Crystal, System, Method, Remark, Result
Ga DB backed by three N atoms near the interface of SiO₂ with the polar faces of Al₀.₂₅Ga₀.₇₅N, "0.6 Å into the Al0.25Ga0.75N from interface 1, the metal face, (0001), of Al0.25Ga0.75N against SiO2, total charge 0, reaction: among the atoms of Ga• + HF, a step that breaks O-H and forms O-H", r2SCAN+rVV10, one path at one site in one model; the reactants have a lower arrangement; not checked against measurements, reaction energy (final less initial state) 0.45 eV
HfO2/nitrided SiO2 on Si(001), O atom (bonded to 1 Si at 1.62 Å and 2 Hf at 2.11 to 2.31 Å; 0.2 Å into the amorphous SiO2 from the SiO2/HfO2 interface nearest the channel's lower face) in a stack, HSE06 hybrid DFT, one small model of the interface, intrinsic-atomic-orbital (IAO) charge of O (ground state) -0.86 e
hydroxyl-terminated α-Al₂O₃(0001) with 15.3 bridging OH groups per nm², "etch step *Al + *OH + HCl(g) + H2O(g) → *Al-Cl + H2O(g) + H2O(g) (HCl turning OH into H2O, with H2O as the proton's relay), 1.37 nm² surface cell", RPBE//r2SCAN+rVV10, not checked against measurements; a barrierless path may exist; a higher saddle may lie on the way; a lower path may exist; the saddle covers only a later part of the step; the saddle covers only part of the step; the saddle may be that of another motion, reverse barrier (from the adsorbed products) 0.01 eV
amorphous InGaZnO₄ (a-InGaZnO₄), "O atom (bonded to 2 In and 1 Ga; 3.77 Å from the defect) at interstitial H (charge +1; as a hydroxyl; nearest metals Ga at 2.4 Å, Zn at 2.5 Å, In at 2.7 Å, Ga at 2.8 Å and In at 3.1 Å)", HSE06 on r2SCAN geometries, "such values missed their lab check; a learned potential made the glass; the sign means little, as η is near 1", quadrupole coupling C_Q of ¹⁷O 4.20 MHz
"O₂/O-terminated TiN(111), the O filling every site of the would-be next N layer", "coverage 1.08 per nm², reacted: split into 2 × O (on Ti), 1 O-O bond opened", RPBE, not checked against measurements; an idealized termination; other products may be lower, reactive adsorption energy from the gas (negative if exothermic) -4.29 eV
wurtzite-type Al₀.₆₇Sc₀.₃₃N with lanthanum substituted on 12.5% of the cation sites, "no applied stress, one SQS realization with cell contents Al₂₆Sc₁₆La₆N₄₈, uniformly poled (one domain)", r2SCAN+rVV10, -, clamped-ion piezoelectric constant e33 -0.62 C/m²; internal-strain part of the piezoelectric constant e33 2.82 C/m²; clamped-ion elastic constant C33 338 GPa
Si(100)-(2×1):H with one H per dimer atom, "reaction RuCpEt(CO)2 → Ru(C5H5)Et(CO)* + CO (RuCpEt(CO)2 = dicarbonyl(cyclopentadienyl)(ethyl)ruthenium), 1.18 nm² supercell", HSE06-D3(BJ)//r2SCAN+rVV10, r2SCAN+rVV10 missed its lab check on barriers; a lower path may exist, activation barrier (from the adsorbed state) 2.40 eV; transition-state energy (relative to the separated reactants) 1.77 eV
gas-phase ion-pair dissociation e⁻ + WCl₅(OH₂) → WCl₄(OH₂)⁺ + Cl⁻ + e⁻, -, B2GP-PLYP-D3(BJ)//ωB97X-D3(BJ), not checked against measurements, thermochemical threshold energy at 0 K 6.84 eV